DFT results

[r2SCAN+D3(BJ)] C4H11NO2S (Pmn21), +1.12% shear strain between [100] and [001]: mean electron mass = 0.99 electron masses
[MS-PBEl] 1T-SnSe2 (P-3m1), under biaxial strain of +1.5% in the (10-10) plane, other dimensions fixed: mean electron mass = 0.41 electron masses [experiment: unstrained SnSe2 (trigonal, P-3m1): electron mass = 2.9 m_e (density-of-states)]
[r2SCAN+rVV10] Ge4SSe3 (Pm), [010] axis strained uniaxially by -1%: mean electron mass = 0.27 electron masses
[PBEsol] KCO2H (Cmcm), (100)-plane biaxial strain: -2%: mean electron mass = 2.27 electron masses
[vdW-DF-cx] KRb2Ag3O6 (C2/m), C2/m ordered phase, 67% dissimilar pairs: mean electron mass = 0.75 electron masses
[r²SCAN] LiNi2IO6 (R3): mean electron mass = 0.61 electron masses
[rVV10] C18H16O4S2 (P2_1/c), at 4 gigapascals (remark: doubtful: the cell isn't fully relaxed): mean electron mass = 5.38 electron masses
[GLLB-SC] BeP2 (P2_1/c), under biaxial strain of +1% in the (010) plane, other dimensions fixed (remark: doubtful): mean electron mass = 0.50 electron masses